Computed values

surface reaction cyclo[CH2CH2CH2CHCHCH](ads) → chd(ads) + H(ads) on Mo(110), chd: 1,3-cyclohexadiene
functional: rev-vdW-DF2
remark: this method missed its lab check
activation barrier from the adsorbed reactant: 0.31 eV

clean Cu(111) surface, full inhibitor layer of thiophene (bound by thiophene → C4H3S* + ½ H2), 1.48 nm² cell, 4.7 molecules per nm²
functional: optB88-vdW//r2SCAN+rVV10
remark: r2SCAN+rVV10 missed its lab check on layers' densities and losses; the full layer is unfavourable at 200 °C and 100 Pa
mean reaction energy per molecule: -0.04 eV
reaction energy of putting back the most weakly held molecule: 0.06 eV

non-crystalline SiO2 bearing 4.1 fluorine atoms per nm², etch step (*O)2SiF2 + H2O(g) → (*O)SiF2(OH) + *OH (H2O breaking the Si-O back bond), at the Si that starts bonded to F at 1.56, F at 1.58, O at 1.60 and O at 1.61 Å, whose 1.61 Å bond breaks, 1.45 nm² cell
functional: r2SCAN+rVV10
remark: one patch of a glass that a learned potential made; one site of one small amorphous model; the surface is metastable, as it has a lower form
zero-point correction to the activation barrier (from the adsorbed state): -0.08 eV
zero-point correction to the transition-state energy (relative to the separated reactants): -0.01 eV
zero-point correction to the adsorption energy before reaction: 0.08 eV
zero-point correction to the reaction energy (from the separated reactants to the product): 0.07 eV

w-AlN, point defect Re_Al
functional: DD-RSH-CAM
distance from the Re atom to its nearest neighbour, N (charge -2): 2.07 Å
displacement of the Re atom from the lattice site (charge -2): 0.37 Å
distance from the Re atom to its nearest neighbour, N (charge -3): 2.06 Å
displacement of the Re atom from the lattice site (charge -3): 0.45 Å

freestanding ZrO2 membrane with (011) faces and 8 cation layers, derived from the polar oIII polymorph (Pca2_1), polar axis c, with 1 × (O replaced by 2 F) on each face per 38 Å² cell, faces named by its polarization as cut
functional: r2SCAN+rVV10
remark: not checked against measurements; the film left that phase as it relaxed, and what it became depends on the search; the k-mesh can miss a band edge
ionisation energy (polarization's positive face): 7.80 eV
ionisation energy (polarization's negative face): 7.91 eV
electron affinity (polarization's positive face): 3.52 eV
electron affinity (polarization's negative face): 3.63 eV
theoretical band gap (counting any surface states): 4.3 eV

amorphous InGaZnO4 (a-InGaZnO4), O atom (bonded to 2 In and 1 Ga; 3.89 Å from the defect) at interstitial H (charge -1; as a hydroxyl; nearest metals Ga at 2.4 Å, Zn at 2.6 Å, In at 2.8 Å, Ga at 3.1 Å and Zn at 3.3 Å)
functional: r2SCAN
remark: not checked against measurements; a learned potential made the glass; metals trap two of the electrons, and in HSE06 such forms are almost never as stable as charge +1; includes a lasting rearrangement of the glass; without the cell's charged background, about 0.2 eV higher per unit of positive charge; with the core hole its sign may differ
initial-state O 1s binding-energy shift (relative to its element's mean in the defect-free film): -0.53 eV
initial-state O 1s binding-energy shift (relative to the same atom without the defect): 0.10 eV

a-Al2O3 functionalized with OH at 7.2 groups/nm², C atom (bonded to 3 H and Al) of intact adsorbed AlMeCl2, coverage 0.90 per nm²
functional: r2SCAN ΔSCF on r2SCAN+rVV10 geometries
remark: its lab check passed, but had no case like this; one small patch, and a learned potential made the glass; the surface is metastable, as it has a lower form
core-level C 1s binding energy (from the vacuum level of the adsorbate-free surface, calibrated to one measured line): 288.73 eV

reaction AsF3(g) + e⁻ → AsF2⁻(g) + F(g)
functional: PBE0-D3(BJ)//ωB97X-D3(BJ)
remark: not checked against measurements
thermochemical threshold energy at 0 K: 3.76 eV

ZnEt2 adsorbed on bare Ir(111), coverage 0.98 per nm², reacted: split into ZnC2H5 (on Ir) and C2H5 (on Ir), 1 Zn-C bond opened
functional: vdW-DF2
shortest bond from adsorbate C to surface Ir: 2.18 Å

cleavage of the W–O bond by aqueous Cl⁻ in the WO2(OH)-OWO2OH cluster model of WO3, 3 further explicit waters, etchant at 1 mol/L, a path on which the metal first binds the new group
functional: ωB97M-V/SMD//B3LYP-D4
remark: this method missed its lab check; includes the metal's uptake of water; the metal may hold too few waters; forms with a further bridge, which can be much lower, were left out
electronic energy of the reactant complex relative to the separated reactants: -84.2 kJ/mol
electronic energy of the first transition state relative to the separated reactants (W-Cl forms): -72.6 kJ/mol
electronic energy of the first intermediate relative to the separated reactants (with the bond whole and a new group other than water on the metal): -113.2 kJ/mol
electronic energy of the second transition state relative to the separated reactants (H transfer): -66.5 kJ/mol
electronic energy of the second intermediate relative to the separated reactants (with the bond whole and a new group other than water on the metal): -76.9 kJ/mol
electronic energy of the third transition state relative to the separated reactants (W-O breaks): -62.1 kJ/mol

gas-phase TS for protolytic formation of B(CH3)2(OCHO) from B(CH3)3 and HCOOH with release of CH4, singlet path
functional: ωB97X-D3(BJ)
H-C distance (forming bond): 1.36 Å
H-C Mayer bond order (forming bond): 0.44

Pt5Al3 (No. 55)
functional: r2SCAN+rVV10//rev-vdW-DF2
harmonic enthalpy of formation at 298 K: -0.944 eV/atom

amorphous HfO2 with 6.7 OH per 100 Å² of surface, reaction [C5H7O2]* + HfCp(NMe2)3 → NMe2* + [C5H7O2]Hf(C5H5)(NMe2)2* (HfCp(NMe2)3 = (cyclopentadienyl)tris(dimethylamido)hafnium) at a full inhibitor layer of acetylacetone (enol) (bound by Hacac + OH* → C5H7O2* + H2O; 3.3 per nm²), less one molecule per cell,, 1.19 nm² cell
functional: r2SCAN+rVV10
remark: not checked against measurements; a higher saddle may lie on the way; from a constrained structure, not a true saddle; one patch of a glass that a learned potential made
transition-state energy (relative to the separated reactants): 1.85 eV
activation barrier (from the adsorbed state): 2.59 eV

Al3Zr (Pm-3m), Al vacancy
functional: PBEsol
remark: the same calculation in r2SCAN missed its lab check on diffusion in compounds
effective formation energy (stoichiometric crystal at 300 °C): 0.71 eV

gas-phase reaction [CaCl2]2 → 2 CaCl2
functional: ωB97M-V//PBE0-D3(BJ)
remark: not checked against measurements
dissociation enthalpy at 298 K: 217.6 kJ/mol
Gibbs energy of reaction at 298 K and 1 bar: 169 kJ/mol
Gibbs energy of reaction at 500 K and 1 bar: 138 kJ/mol
Gibbs energy of reaction at 700 K and 1 bar: 108 kJ/mol

TiAl (No. 123), V_Ti–F complex, F next to 4 Ti, one Al atom moved from its own site to a site of Ti, including the vacancy's formation, F taken from F2 gas, removed Ti referred to the pure element
functional: PBEsol on rescaled r2SCAN geometries
remark: not checked against measurements; run without spin, though r2SCAN would give the crystal moments
solution energy (without zero-point energy): -1.07 eV
solution energy (with zero-point energy from r2SCAN): -1.05 eV

Ge-Ge bond oxidation by aqueous H2O2 in wet etching of germanium (modeled as a Ge(GeH3)2F-GeH3 cluster), 3 further explicit waters, etchant at 1 mol/L, multistep oxidation
functional: ωB97M-V/SMD//B3LYP-D4
remark: this method missed its lab check; ωB97M-V's barriers for Ge and SiGe are far above those from measured etch rates
Gibbs energy barrier at 25 °C (largest rise from the reactants or any minimum reached first): 133.7 kJ/mol
log10 of the Eyring rate per bond in s⁻¹ (25 °C, 1 mol/L of etchant): -10.6
log10 of the second-order Eyring rate constant per bond in L mol⁻¹ s⁻¹ (25 °C, dilute limit): -10.6

clean Ru(0001) surface, reaction RuO4 → RuO3* + O* at a full inhibitor layer of CF3COOH (bound by CF3COOH → C2O2F3* + ½ H2; 6.3 per nm²), less one molecule per cell,, 1.57 nm² cell, gas at 10 Pa
functional: transition-state theory on rev-vdW-DF2//r2SCAN+rVV10
remark: not checked against measurements; from a constrained structure, not a true saddle; the inhibitors move aside, over an unknown barrier; the rate leaves out the wait in a deeper state, so may be far too fast; the top may be a constrained point on the way into the layer; with estimated vibrations
Arrhenius activation energy of the reaction from the adsorbed state (250 °C): 1.10 eV
log10 of the rate constant of the reaction from the adsorbed state in s⁻¹ (250 °C): 1.4
log10 of the reverse rate constant in s⁻¹ (250 °C): -35.0
log10 of the reaction probability per collision (250 °C): -13.3

the gas-phase ion-pair formation e⁻ + TeMeCl → TeCl⁻ + CH3⁺ + e⁻
functional: B2GP-PLYP-D3(BJ)//ωB97X-D3(BJ)
remark: not checked against measurements
thermochemical threshold energy at 0 K: 9.68 eV

fluorite CaF2, point defect v_Ca, in its lowest form at each charge
functional: r2SCAN
remark: not checked against measurements
isotropic principal value of the elastic dipole (positive if it expands the crystal) (charge -2, Fermi level at the valence band top): 9.3 eV

hydrogen-passivated germanium (001) surface with 2×1 periodicity, reaction Sn (second layer) + Ge (top layer) → Sn (top layer) + Ge (second layer) (direct exchange between the top two layers; the two bonded atoms swap places directly, with no adatom or vacancy to help), 2.56 nm² cell
functional: transition-state theory on r2SCAN+rVV10
remark: not checked against measurements
log10 of the rate constant of crossing the barrier in s⁻¹ (300 °C): -9.3
log10 of the rate constant of crossing the barrier in s⁻¹ (400 °C): -5.8
log10 of the rate constant of crossing the barrier in s⁻¹ (500 °C): -3.2

neutral loss of H2O on electron ionization of gaseous HfCl4(OH2) (products: HfCl4⁺ + H2O + 2 e⁻)
functional: ωB97M-V//ωB97X-D3(BJ)
remark: not checked against measurements
thermochemical threshold energy at 0 K: 12.06 eV

amorphous mixed oxide of indium, gallium and zinc in the atomic proportions 1:3:2, H atom (of a hydroxyl; nearest O at 0.966 and 2.20 Å; its O has Ga at 1.89 Å (which has 4 O), Zn at 2.19 Å (5 O)) at interstitial H (charge -1; as a hydroxyl; nearest metals Ga at 2.4 Å, Zn at 2.7 Å, Ga at 2.9 Å, In at 3.1 Å and In at 3.2 Å)
functional: HSE06 on r2SCAN geometries
remark: such values missed their lab check, which had only other elements; a learned potential made the glass; metals trap two of the electrons, and in HSE06 such forms are almost never as stable as charge +1; includes a lasting rearrangement of the glass
quadrupole coupling C_Q of ²H: 0.303 MHz
field-gradient asymmetry η: 0.04

gaseous SOCl2⁻, doublet, anion of: thionyl chloride
functional: ωB97X-D3(BJ)
Hirshfeld charge on the S atom: 0.26 e
Hirshfeld charge on the O atom: -0.28 e
Hirshfeld charge on each Cl atom: -0.49 e
Hirshfeld spin population on the S atom: 0.59
Hirshfeld spin population on the O atom: 0.35
Hirshfeld spin population on each Cl atom: 0.03